DFT results

| Compound | Space group | Case | Theory | Result |
|---|---|---|---|---|
| MgZnTe₂ | R3m | - | PBEsol | crystal density 4.685 g/cm3; ⟨dNN⟩ 2.669 Å; cell parameter a 4.404 Å; c-axis lattice parameter 21.84 Å; mean Te-site bond distance (CN = 4) 2.709 Å |
| MoS2 | - | sheet, -2.4% biaxial strain in its plane | non-SCC DFTB+LJ (tight binding) | lowest optical phonon frequency at Γ (imaginary shown as negative) 477.9 1/cm |
| BiInGa₂O₆ | P-3m1 | - | PBE | average volume per atom 13 Å^3/atom |
| VSe2 | - | sheet, on the lattice of TaSe2 | PBE | ⟨dNN⟩ 2.527 Å; height difference Δz between the highest and lowest atoms 3.031 Å; mean V-site bond distance (CN = 6) 2.527 Å |